Simulation summary

Crystal  Space group  Case  Functional  Remark  Result
matlockite-type BaFCl  P4/nmm  on the lattice of BaFBr  DFT (PBEsol)  -  mean NN distance 2.899 Å; average of the 9 shortest interatomic distances from the Cl site 3.379 Å
L12 Pt3Sn  Pm-3m  +3.6% shear strain between [110] and [001]  r2SCAN meta-GGA  -  mean NN distance 2.810 Å; distance from platinum to the closest atom in its first coordination shell 2.810 Å; first-shell Pt bond distance (max.) 2.883 Å
InSc3N4  Imm2  on the lattice of GaSc3N4  r2SCAN meta-GGA  -  mean NN distance 2.087 Å; average of the 3 shortest interatomic distances from the In site 2.113 Å
germanium phosphide (GeP)  Cmc21, no. 36  on the lattice of SiP  r2SCAN+D3(BJ)  -  mean NN distance 2.304 Å; average of the 4 shortest interatomic distances from the Ge site 2.340 Å
InAl2P3  Imm2, no. 44  on the lattice of InAl2As3  r2SCAN meta-GGA  -  mean NN distance 2.476 Å; average of the 4 shortest interatomic distances from the P site 2.519 Å
RuNiCo4  C2/m, no. 12  on the lattice of RuIrCo4  DFT (PBEsol)  -  mean NN distance 2.444 Å; average of the 12 shortest interatomic distances from the Ni site 2.581 Å
Cr2Ir  Cmcm, no. 63  +3% biaxial strain in the (001) plane, other dimensions held  r2SCAN meta-GGA  -  mean NN distance 2.531 Å; distance from chromium to the closest atom in its first coordination shell 2.479 Å; first-shell Cr bond distance (max.) 2.967 Å
BaIr2Ga5  Immm, no. 71  +1.5% shear strain between [001] and [100]  r2SCAN meta-GGA  -  mean NN distance 2.573 Å; distance from barium to the closest atom in its first coordination shell 3.560 Å; first-shell Ba bond distance (max.) 4.285 Å
PtCu5Al4  P3m1, no. 156  -3.6% biaxial strain in the (0001) plane, other dimensions held  r2SCAN meta-GGA  -  mean NN distance 2.534 Å; distance from aluminum to the closest atom in its first coordination shell 2.501 Å; first-shell Al bond distance (max.) 2.814 Å
Co4PdPt3  P-6m2, no. 187  on the lattice of Co4Ni3Pd  DFT (PBEsol)  -  mean NN distance 2.488 Å; average of the 12 shortest interatomic distances from the Pt site 2.495 Å
AgRu7  Fm-3m, no. 225  on the lattice of AgAl7  r2SCAN meta-GGA  -  mean NN distance 2.833 Å; average of the 12 shortest interatomic distances from the Ru site 2.833 Å
Fe3Pb2  R-3m, no. 166  on the lattice of Fe3Sn2  DFT (PBEsol)  -  mean NN distance 2.535 Å; average of the 9 shortest interatomic distances from the Pb site 2.774 Å
In4GaAs3Sb2  Imm2  +2.25% biaxial strain in the (010) plane, other dimensions held  r2SCAN meta-GGA  -  mean NN distance 2.830 Å; distance from arsenic to the closest atom in its first coordination shell 2.680 Å; first-shell As bond distance (max.) 2.924 Å
GdY2Ag3In3  Amm2, no. 38  +1% biaxial strain in the (001) plane, other dimensions held  DFT (PBEsol)  -  mean NN distance 2.930 Å; distance from indium to the closest atom in its first coordination shell 2.822 Å; first-shell In bond distance (max.) 3.470 Å
TaNi4Al5  P4/mmm  +1.5% biaxial strain in the (001) plane, other dimensions held  r2SCAN meta-GGA  -  mean NN distance 2.534 Å; distance from nickel to the closest atom in its first coordination shell 2.489 Å; first-shell Ni bond distance (max.) 2.505 Å
Fe2NiSn  P4/mmm, no. 123  on the lattice of Ir2NiSn  r2SCAN meta-GGA  -  mean NN distance 2.720 Å; average of the 12 shortest interatomic distances from the Fe site 2.746 Å
La4CuO7  C2/m, no. 12  +1.6% uniaxial strain along [100], other dimensions held  r2SCAN meta-GGA  -  mean NN distance 2.206 Å; distance from oxygen to the closest atom in its first coordination shell 1.918 Å; first-shell O bond distance (max.) 2.548 Å
CuNi2AuIn2  Cmmm, no. 65  on the lattice of PdNi2AuIn2  r2SCAN meta-GGA  -  mean NN distance 2.619 Å; average of the 10 shortest interatomic distances from the Cu site 2.699 Å
SnPTe3  P21/m, no. 11  on the lattice of SnAsTe3  r2SCAN meta-GGA  -  mean NN distance 2.770 Å; average of the 6 shortest interatomic distances from the P site 2.887 Å
MnAlSn  P4/nmm, no. 129  spins 90° spiral  DFT (PBEsol)  -  mean NN distance 2.619 Å
Hf3Nb3Pt2  Pmm2, no. 25  -4.5% uniaxial strain along [010], other dimensions held  r2SCAN meta-GGA  -  mean NN distance 2.651 Å; distance from niobium to the closest atom in its first coordination shell 2.598 Å; first-shell Nb bond distance (max.) 3.218 Å
AgCu4NiSn2  Pm  +2% biaxial strain in the (010) plane, other dimensions held  r2SCAN meta-GGA  -  mean NN distance 2.616 Å; distance from silver to the closest atom in its first coordination shell 2.655 Å; first-shell Ag bond distance (max.) 2.978 Å
epsilon-Ti2N  P42/mnm  +2.4% biaxial strain in the (100) plane, other dimensions held  r2SCAN meta-GGA  -  mean NN distance 2.104 Å; distance from nitrogen to the closest atom in its first coordination shell 2.104 Å; first-shell N bond distance (max.) 2.106 Å
Ga3B5N6Sb2  Pm, no. 6  on the lattice of Al3B5N6Sb2  r2SCAN+rVV10  doubtful: a control may not isolate what it is meant to, or may not be quite as described  mean NN distance 1.585 Å; mean first-shell distance ⟨R⟩ for the Ga site 1.889 Å
Pd7Al3  C2/m, no. 12  -2.4% biaxial strain in the (010) plane, other dimensions held  r2SCAN meta-GGA  -  mean NN distance 2.501 Å; distance from aluminum to the closest atom in its first coordination shell 2.481 Å; first-shell Al bond distance (max.) 3.037 Å
YScCu2O4  P-3m1  -3.6% biaxial strain in the (0001) plane, other dimensions held  r2SCAN meta-GGA  -  mean NN distance 1.887 Å; distance from yttrium to the closest atom in its first coordination shell 2.195 Å; first-shell Y bond distance (max.) 2.195 Å
Pd2CuAuZn  Cmcm, no. 63  on the lattice of Pd2AgAuZn  r2SCAN meta-GGA  -  mean NN distance 2.698 Å; average of the 12 shortest interatomic distances from the Cu site 2.851 Å
Nb2Ti3V4  P-3m1  -  r2SCAN meta-GGA  doubtful  mean NN distance 2.370 Å; distance from vanadium to the closest atom in its first coordination shell 2.173 Å
Lu2S2Te  Immm, no. 71  on the lattice of Y2S2Te  HSE06 hybrid DFT  -  mean NN distance 2.774 Å; average of the 6 shortest interatomic distances from the Lu site 2.833 Å
Mg2Cd3S4Se  I-4m2  on the lattice of Mg2Zn3S4Se  DFT (PBEsol)  -  mean NN distance 2.375 Å; average of the 4 shortest interatomic distances from the Cd site 2.410 Å
MgFeSn  P4/nmm, no. 129  spins up-down-up-down  DFT (PBEsol)  -  mean NN distance 2.724 Å
Rh2O3(II)-type indium(III) oxide  -  +1.2% shear strain between [001] and [010]  r2SCAN meta-GGA  -  mean NN distance 2.144 Å; distance from oxygen to the closest atom in its first coordination shell 2.134 Å; first-shell O bond distance (max.) 2.306 Å